{"formula": "TlNb8P4Se8", "sg": "P-6m2", "xc": "r2SCAN+rVV10", "mean atomic volume [Å³/atom]": 22}